First-principles data

| Formula | Space group | System | Theory | Remark | Result |
|---|---|---|---|---|---|
| CdC$_2$O$_2$N$_2$H$_6$I$_2$ (110) surface | P-1 | - | r2SCAN+rVV10 | - | surface energy 0.2 J/m2 |
| Ti$_3$AsNH | Cmcm | - | r2SCAN meta-GGA | - | volume 11 Å³/atom |
| Mn$_3$Ni$_{12}$As | Im-3m | - | r2SCAN meta-GGA | - | shear modulus 88 GPa; Young's modulus 229 GPa |
| ZrNbNi$_6$ | P-6m2 | - | r2SCAN meta-GGA | - | elongation of the equilibrium shape 1; flatness of the equilibrium shape 1.01; share of the equilibrium shape on its main form of face 35 %; mean surface energy of the equilibrium shape 2.37 J/m²; formation energy of a 5 nm particle -0.118 eV per atom; sphericity of the equilibrium shape 0.96 |
| K6Ti2O7 | P21/c | - | r2SCAN meta-GGA | - | net magnetic moment 0.0 μB/atom |
| ZrOsSi | Pnma | $\mathrm{He_{i}}$ | r2SCAN meta-GGA | - | binding energy of one added He atom -3.19 eV; volume that one added He atom takes up 5.4 Å³; change of the cell's net moment with one He atom added 0.00 μB |
| Cd$_5$OS$_4$ | I-4m2 | - | r2SCAN meta-GGA | - | bulk modulus 67 GPa |
| LaBiO$_3$ | R3c | $\mathrm{F_{i}}$ | the study of a defect (r2SCAN, against HSE06's band edges) | - | defect's formation energy in mid-gap, under the growth that favours it 0.51 eV; interstitial's formation energy in mid-gap, from its element -3.32 eV |
| Ca$_3$GaAs$_3$ (102) surface | Pnma | - | r2SCAN meta-GGA | - | surface energy 0.8 J/m2 |
| HfTaV$_4$ | F-43m | - | r2SCAN meta-GGA | the magnetic order is undecided | net magnetic moment 0.3 μB/atom |
| Ca$_2$MoO$_5$ | C2 | - | HSE06 hybrid DFT | - | net magnetic moment 0.0 μB/atom |
| Cu$_8$MnAl$_{15}$O$_{32}$ | C2/m | - | r2SCAN+U | - | density 4.66 g/cm³; energy above competing phases 43 meV/atom; states at Fermi level 0.14 per eV per atom |
| AgGaTeSe (012) surface | I2$_1$2$_1$2$_1$ | - | RPBE | relaxed again to a volume 10% larger than its try's | adsorption energy of H by RPBE 0.33 eV |
| Ba$_2$InO$_3$F (001) surface | P4/nmm | - | the study of adsorption in HSE06+D4 (starting from r2SCAN's structures) | - | adsorption energy of CO by HSE06+D4 -0.19 eV |
| SnTaSe2 | P-6m2 | - | r2SCAN+rVV10 | - | shear modulus 26 GPa; Young's modulus 70 GPa |
| Sc4SeS2 | Cmcm | - | r2SCAN meta-GGA | - | elongation of the equilibrium shape 1.03; flatness of the equilibrium shape 1.06; share of the equilibrium shape on its main form of face 43 %; mean surface energy of the equilibrium shape 0.854 J/m²; formation energy of a 5 nm particle -1.548 eV per atom; sphericity of the equilibrium shape 0.89 |
| ZrTi$_2$Ge (110) surface | P4$_2$/n | - | learned potential, on a structure that it relaxed and DFT didn't | - | adsorption energy of F by a learned potential, on a structure that it relaxed and DFT didn't -2.57 eV |
| MAX-phase Ti$_2$GaC | - | - | r2SCAN meta-GGA | - | mean surface energy of the equilibrium shape 2.17 J/m²; share of the equilibrium shape on its main form of face 42 %; flatness of the equilibrium shape 1; elongation of the equilibrium shape 1.17; sphericity of the equilibrium shape 0.93; formation energy of a 5 nm particle -0.614 eV per atom |
| Fe5Ge | C2/m | (310) surface | r2SCAN meta-GGA | - | surface energy 2.1 J/m2 |
| Ni$_4$TiGeO$_8$ | F-43m | - | r2SCAN meta-GGA | - | net magnetic moment 0.0 μB/atom |
| copper(I) vanadate | I-42m | - | r2SCAN meta-GGA | - | density 5.53 g/cm³; energy above competing phases 53 meV/atom; cohesive energy 4.81 eV/atom |
| ScHf$_5$ | P-62m | $\mathrm{P_{i}}$ | r2SCAN meta-GGA | - | binding energy of one added P atom 1.61 eV; volume that one added P atom takes up 22.1 Å³; change of the cell's net moment with one P atom added 0.00 μB |
| Gd$_7$Ni$_8$AlO$_{16}$ | P-1 | - | r2SCAN meta-GGA | - | density 6.39 g/cm³; energy above competing phases 296 meV/atom; cohesive energy 5.87 eV/atom |
| La3O3(PO4) | C2/m | - | r2SCAN meta-GGA | - | elongation of the equilibrium shape 1.15; flatness of the equilibrium shape 1.02; share of the equilibrium shape on its main form of face 49 %; mean surface energy of the equilibrium shape 0.77 J/m²; formation energy of a 5 nm particle -3.396 eV per atom; sphericity of the equilibrium shape 0.891 |